Calculated properties

VNi2Ge (space group P21/m, monoclinic), (010) face, 3.8 Å thick film | r2SCAN | vacuum work function 4.57 eV
MgCd4S3Se2 (space group R3m) | MS0 (remark: doubtful: it includes the strain energy of another functional's geometry) | formation energy per atom -0.82 eV per atom
Y3PbC (space group Pm-3m, cubic), Ge atom occupying a Pb lattice site, 1/8 substitution | MGGAC | DOS within ~0.4 eV of EF 0.426 states/eV per atom
Ti7Co3 (space group P63mc, hexagonal) | r2SCAN | DOS within ~0.4 eV of EF 1.155 states/eV per atom
CuC4N2H4Cl2 (space group C2/m, monoclinic), free-standing 2D crystal, thickness of 2 layers | HISS | IP 7.45 eV
InAl5As6 (space group P1, triclinic), neutral Al on the As site (site 3 of 3), supercell size: 36 atoms | HSE06 | theoretical largest energy gap near the Fermi level 0.568 eV | theoretical energy separation between the highest filled and lowest empty states 0.397 eV | M_tot per cell 2 μ_B | highest spin moment of any atom 0.163 μ_B
SrCaAuAg (space group F-43m, cubic), (110) face, 7.9 Å thick film | r2SCAN | vacuum work function 2.68 eV
Ba2V2O7 (space group C2/m, monoclinic) | PBEsol | harmonic mean of the directional hole effective masses 2.725 m₀
Mg6SnO8 (space group Fm-3m), Cu substituting for Mg, 1 in 24 | HSE06 | unit cell dimension a 8.535 angstrom | average of the 6 shortest interatomic distances from the doping site 2.142 angstrom | atomic volume change ΔΩ/Ω0 0.075 %
Sr2IrPt3Al4 (space group P-4m2, tetragonal), neutral Sr vacancy, 30-atom simulation cell, with respect to the elemental phases | r2SCAN | E_form 3.27 eV
NbRh (space group P4/mmm), (101) surface, 9.1 Å film | TM (remark: doubtful: it includes the strain energy of another functional's geometry) | specific surface energy 2.70 J/m2
PdZnF6 (space group R-3, rhombohedral), Ga atom occupying a Zn lattice site, 1/4 substitution | r2SCAN | M_tot per cell 1 μ_B | highest spin moment of any atom 0.239 μ_B
CaLaAsSe (space group R3m, rhombohedral), (11-20) face, 10.7 Å thick film | BEEF-vdW | theoretical energy gap 0.71 eV
CrI3, free-standing 2D crystal | r2SCAN | IP 6.16 eV
TaNb3Cr4B8 (space group Cm, monoclinic) | MACE-MPA-0 (machine-learned potential) | formation energy per atom -0.57 eV per atom
SnSTe (space group Imma), (110) surface, 8.3 Å film | PBEsol | specific surface energy 0.28 J/m2